Calculations on the interface of Al₀.₇₅Ga₀.₂₅N with Al₀.₁₂₅Ga₀.₈₇₅N, pseudomorphic on AlN(0001) with HSE06+SOC (remark: this method failed a lab check: barrier for holes) yield an Ev(Al₀.₇₅Ga₀.₂₅N) - Ev(Al₀.₁₂₅Ga₀.₈₇₅N) of -0.646 eV.
Calculations on two-layer CrOBr with r2SCAN+rVV10 yield a work of separation of 0.259 J m-2, an interfacial shear stiffness of 18.0 GPa/nm and a vertical distance between the layers' facing surface atoms of 2.902 Å.
With r2SCAN+rVV10 with HSE06 band edges, we obtain for an As₂Te₃ (201)/CuInSe₂ (110) junction an Ev(As₂Te₃) - Ev(CuInSe₂) of -0.05 eV and an Ec(As₂Te₃) - Ec(CuInSe₂) of -0.13 eV.
With HSE06 with r2SCAN's spin-orbit shift, we obtain for ZrS2 on ZrSSe a theoretical energy gap of ZrSSe of 1.376 eV and a theoretical energy gap of ZrS₂ of 1.981 eV.
Calculations on I4/mcm Zr2Si(101) on Pnnm FeAs2(010) with r2SCAN+rVV10 yield a shortest interfacial contact distance of 2.47 Å and an interface dipole of -1.71 eV.
Calculations on a ZnGeAs₂ (110)/InGaSb₂ (100) [zincblende (110)] junction with r2SCAN+rVV10 with HSE06 band edges yield an Ev(ZnGeAs₂) - Ev(InGaSb₂) of -0.18 eV and an Ec(ZnGeAs₂) - Ec(InGaSb₂) of 0.73 eV.
With r2SCAN+rVV10 with HSE06 band edges, we obtain for an orthorhombic BiVO₄ (010)/CaWO₄ (001) junction an Ev(BiVO₄) - Ev(CaWO₄) of 0.76 eV and an Ec(BiVO₄) - Ec(CaWO₄) of -1.27 eV.
With r2SCAN meta-GGA, we obtain for Ni3Si on Si(110), with segregated Ga an interfacial energy γ of 0.58 J m-2.
With r2SCAN+rVV10, we obtain for a film of Ta₂O₅ (100) on tetragonal MoO₂ (101) (remark: this method missed its lab check) an out-of-plane static dielectric constant of the film material (bulk value) of 28.0 and a bulk electronic dielectric constant of the film material normal to the interface of 5.12.
Calculations on crystalline RhTa deposited on amorphous HfO₂, interfacial oxygen 4.5 nm⁻² with r2SCAN meta-GGA (remark: a learned potential made the glass) yield a work function of the metal surface exposed by separating the interface of 5.478 eV and a work of separation W_sep without relaxation of 3.513 J m-2.
Calculations on a NiSi contact on Si (111), with interfacial Ir with r2SCAN with HSE06 band edges (remark: this method failed its lab check) yield a Schottky barrier to the conduction band of 0.61 eV and a Schottky barrier to the valence band of 0.51 eV.
Calculations on a LiB₃O₅ (100)/AlN (112̄0) junction with r2SCAN+rVV10 with HSE06 band edges yield an Ev(LiB₃O₅) - Ev(AlN) of -2.27 eV and an Ec(LiB₃O₅) - Ec(AlN) of 0.51 eV.
Calculations on a film of Sr₃P₂O₈ (011̄2) on InAs (110) with r2SCAN+rVV10 yield a work of separation of 0.49 J m-2, a shortest interfacial contact distance of 2.20 Å and an interface dipole of -0.93 eV.
Calculations on a film of Nd₂O₂Se (0001) on TaVO₅ (010) with r2SCAN+rVV10 yield a work of separation of 1.26 J m-2, a shortest interfacial contact distance of 1.78 Å and an interface dipole of -1.82 eV.
Calculations on Sn (100) on top of rock salt-structured ZrC (110) with r2SCAN+rVV10 yield an interfacial spacing d of 2.27 Å.
With r2SCAN+rVV10 with HSE06 band edges, we obtain for an Y₃Al₅O₁₂ (110)/PbS (110) junction an Ev(Y₃Al₅O₁₂) - Ev(PbS) of -3.07 eV.
Calculations on P63mc CuI(11-20) on Ia-3 Sc2O3(100) with r2SCAN+rVV10 yield a work of separation of 0.91 J m-2, a shortest interfacial contact distance of 1.87 Å and an interface dipole of 1.23 eV.
Calculations on C54-TiSi₂(311)//Si(111) interface, Se on Si site (1.3×10¹⁴ per cm²) with HSE06 hybrid DFT (remark: the contact is strongly strained; an idealized interface; the same calculation in r2SCAN failed its lab check) yield an E_seg (from bulk Si) of -2.16 eV, a dopant segregation energy, C54 TiSi₂ bulk to interface of -0.62 eV and an energy cost of moving the dopant from bulk silicon into bulk C54-phase TiSi₂ of -1.54 eV.
Calculations on a film of Rh₂S₃ (100) on ZnAl₂Te₄ (100) with r2SCAN+rVV10 yield a work of separation of 0.46 J m-2, a shortest interfacial contact distance of 2.63 Å and an interface dipole of 0.87 eV.
Calculations on Cu(111) on S-ended Ti2SC(0001) (211 MAX structure) with r2SCAN+rVV10 yield a work of separation of 1.89 J m-2, a Wad (capped at 2γ_metal) of 1.89 J m-2, a wetting angle of 89 degrees and an interfacial spacing d of 2.12 Å.
Calculations on amorphous Ba₀.₇Mg₀.₃O in contact with 4H-SiC with dielectric-dependent PBE0 (remark: a learned potential made the glass) yield a theoretical Eg of the dielectric of 4.195 eV.
With r2SCAN+rVV10, we obtain for a film of Zr₅Al₃C (101̄0) on AlAs (110) (remark: this method failed a lab check: work of separation) a work of separation of 1.85 J m-2.
Calculations on crystalline MoTiC₂ deposited on amorphous HfO₂, interfacial oxygen 2 nm⁻² with r2SCAN meta-GGA (remark: a learned potential made the glass) yield a work function of the metal surface exposed by separating the interface of 5.383 eV and a work of separation W_sep without relaxation of 2.993 J m-2.
With r2SCAN+rVV10, we obtain for a film of Mo (111) on Li₂Te (111) (remark: this method failed a lab check: work of separation) a work of separation of 1.33 J m-2.
With HSE06 with r2SCAN's spin-orbit shift, we obtain for a ZrS₃/PtTeSe van der Waals heterostructure a theoretical energy gap of PtTeSe of 1.131 eV and a theoretical energy gap of ZrS₃ of 2.013 eV.
Calculations on a VGe₂ contact on AlN (101̄0) with r2SCAN with HSE06 band edges (remark: this method failed its lab check) yield a Schottky barrier to the conduction band of 2.22 eV and a Schottky barrier to the valence band of 3.39 eV.
Calculations on crystalline Ta₃ZrN₄ deposited on amorphous HfO₂, interfacial oxygen 2 nm⁻² with r2SCAN meta-GGA (remark: a learned potential made the glass) yield a work function of the metal surface exposed by separating the interface of 5.623 eV and a work of separation W_sep without relaxation of 1.945 J m-2.
Calculations on a film of Ir₃Si₄ (100) on Sb₂S₃ (100) with r2SCAN+rVV10 yield a shortest interfacial contact distance of 2.18 Å and an interface dipole of 0.23 eV.
Calculations on amorphous Mg₀.₉Ge₀.₁O₁.₁ in contact with InGaAs₂ with r2SCAN with hybrid band edges (remark: a learned potential made the glass; this method failed its lab check) yield a ΔEc (Mg₀.₉Ge₀.₁O₁.₁ minus InGaAs₂) of 2.107 eV and a ΔEv (barrier for holes from InGaAs₂ into Mg₀.₉Ge₀.₁O₁.₁) of 3.115 eV.
Calculations on a film of HoNiSb (110) on NbO₂ (100) with r2SCAN+rVV10 yield a work of separation of 1.54 J m-2, a shortest interfacial contact distance of 2.00 Å and an interface dipole of -0.04 eV.
With r2SCAN+rVV10, we obtain for Cr (110) on top of B-terminated CuAl2-structured Mo₂B (001) an interfacial spacing d of 1.51 Å.
Calculations on the interface of GaSb with Al₀.₅Ga₀.₅As₀.₅Sb₀.₅, pseudomorphic on GaSb(110) with HSE06+SOC yield an Ec(Al₀.₅Ga₀.₅As₀.₅Sb₀.₅) - Ec(GaSb) of -0.189 eV, an Ev(GaSb) - Ev(Al₀.₅Ga₀.₅As₀.₅Sb₀.₅) of 0.375 eV, a theoretical energy gap of GaSb of 0.593 eV and a theoretical energy gap of Al₀.₅Ga₀.₅As₀.₅Sb₀.₅ of 0.779 eV.